Computed values

Ca3Tm2UN6 (C2/m) / r²SCAN (remark: 4f levels left out) / E_form (SOC): -1.749 eV per atom
Ba2Au2Zn3 (C2/m) / r²SCAN / absolute value of eQV_zz/h at the gold nucleus: 320 MHz / highest pure quadrupole resonance frequency of gold: 162 MHz
a-La2Si2O7, Ag_i, mean across sites / HSE (remark: this method missed its lab check; a learned potential made the glass; only 2 of 6 sites gave a value) / vertical charge transition level above the VBM, charge +1 to 0: 5.71 eV / vertical charge transition level below the CBM, charge +1 to 0: 0.34 eV
Ag2Ti4O9 (C2/m), Nb_Ti, Wyckoff site 4i, x = 0.39, y = 0, z = 0.14 / r2SCAN with HSE06 band edges (remark: further charges may be stable) / donor ionization energy (0/+): 0.42 eV
Sr3WO6 (R-3), Sr_i, in the growth regime where the defect forms most readily / r2SCAN with HSE06 band edges (remark: further charges may be stable) / E_f(q = +1, E_F = E_VBM): -0.65 eV
NiRh2B (Pnma) / r2SCAN with spin–orbit coupling / magnetic anisotropy energy (MAE): 0.012 meV per magnetic atom
BiRuO4 (C2/c) / r2SCAN with spin–orbit coupling / magnetic anisotropy energy (MAE): 0.40 meV per magnetic atom
La2PtAu3Zn4 (P-4m2) / r²SCAN / V_zz(La): 0.51 ×10²¹ V/m² / η_Q(La): 0.78 / V_zz(Pt): 18.3 ×10²¹ V/m² / η_Q(Pt): 0.00
HfZrO4 (Cmmm), Ta_Zr, in the growth regime where the defect forms most readily / r2SCAN with HSE06 band edges (remark: further charges may be stable) / E_f(q = 0, E_F = E_VBM): 0.45 eV
VMnAlC (P-3m1) / r2SCAN with spin–orbit coupling / MAE per unit volume: 0.014 MJ/m³ / magnetic anisotropy energy (MAE): 0.0039 meV per magnetic atom
Ti4SnSe8 (R-3m) / r²SCAN / Curie point: 134 K
Sr2FeSbO6 (Fm-3m) / r2SCAN with spin–orbit coupling / MAE per unit volume: -0.19 MJ/m³